Calculations on aqueous [TeCl2(OH)2(H2O)] (distorted square pyramidal, singlet) with B3LYP-D4/C-PCM with no outer waters yield a shortest bond distance d(Te–Cl) of 2.497 Å, a longest Te–Cl bond of 2.568 Å, a d_min(Te–OH) of 1.966 Å, a length of the longest tellurium–hydroxide bond of 1.983 Å and a distance between tellurium and the coordinated water oxygen of 2.627 Å.